At the HSE06 hybrid DFT level, the (110) face of V5WRu4 intermetallic (#123) (d_slab = 4.2 Å) (remark: doubtful) shows a D(E) averaged from about 0.2 eV below to about 0.2 eV above EF of 0.646 states/eV per atom.